First-principles data

## Al2Pd5Pu (C2/m, #12), substitutional Sc on the Pu site, on 1 of 4 sublattice sites
MACE-MPA-0 (machine-learned potential) results
ΔE_sub: -1.05 eV

## (11-20) Al2Ga2NP3 surface (R3m, #160), film 5.5 angstroms in thickness
LDA results
electron affinity χ: 4.85 eV

## cadmium difluoride (P42/mnm, #136), substitutional Ga on the Cd site, on 1 of 8 sublattice sites
r²SCAN results
ΔE_sub: 0.08 eV

## (100) ytterbium nickel borocarbide surface (I4/mmm, #139), film 6.9 angstroms in thickness
PBEsol results
E_vac − EF: 4.13 eV